a-InGaO (In:Ga = 1:5), Ga atom (bonded to 5 O; to 4 O without the defect; 3.79 Å from the defect) at an O vacancy (charge +2; the missing O was bonded to 3 Ga; nearest metals Ga at 1.9 Å, Ga at 1.9 Å, Ga at 2.0 Å, Ga at 3.5 Å and Ga at 3.6 Å) | HSE06 on r²SCAN geometries (remark: such values missed their lab check; a learned potential made the glass; the sign means little, as η is near 1) | ⁷¹Ga QCC (C_Q) -6.3 MHz
non-crystalline Ga2O3, Ga atom (bonded to 5 O; to 4 O without the defect; 3.97 Å from the defect) at an O vacancy with one H 2.5 Å away (charge -1; as H on metal; the missing O was bonded to 3 Ga; the metals nearest to the vacant site are Ga at 1.1 Å, Ga at 1.6 Å, Ga at 2.5 Å, Ga at 3.1 Å and Ga at 3.4 Å) | HSE06 on r²SCAN geometries (remark: such values missed their lab check; a learned potential made the glass; metals trap two of the electrons) | ⁷¹Ga QCC (C_Q) 18.1 MHz
a-InGaO (In:Ga = 1:2), Ga atom (bonded to 5 O; 3.29 Å from the defect) at interstitial H (charge -1; as H on metal; nearest metals Ga at 1.7 Å, In at 1.9 Å, Ga at 3.0 Å, Ga at 3.3 Å and In at 3.3 Å) | HSE06 on r²SCAN geometries (remark: such values missed their lab check; a learned potential made the glass; usually not the lowest form at this charge) | ⁷¹Ga QCC (C_Q) 19.8 MHz
a-GaZnO (Ga:Zn = 5:1), Ga atom (bonded to 4 O at 1.82 to 1.87 Å) (the higher in coupling of 2 such), pristine structure from quench run 8 | LAK on r²SCAN geometries (remark: such values missed their lab check; a learned potential made the glass) | ⁷¹Ga QCC (C_Q) 10.9 MHz
non-crystalline In–Ga–Zn oxide with [In]:[Ga]:[Zn] = 1:4:1, Ga atom (bonded to 5 O; 3.39 Å from the defect) at interstitial H (charge +1; as a hydroxyl; nearest metals Ga at 2.3 Å, In at 2.8 Å, Ga at 3.0 Å, Zn at 3.1 Å and Ga at 3.2 Å) | HSE06 on r²SCAN geometries (remark: such values missed their lab check; a learned potential made the glass; includes a lasting rearrangement of the glass) | ⁷¹Ga QCC (C_Q) -8.9 MHz
amorphous Ga-Zn oxide (Ga:Zn = 2:1), Ga atom (bonded to 4 O at 1.83 to 1.89 Å) (the 2nd highest in coupling of 3 such), defect-free, quenched sample 7 | r²SCAN with semicore states (remark: such values missed their lab check; a learned potential made the glass) | ⁷¹Ga QCC (C_Q) 13.8 MHz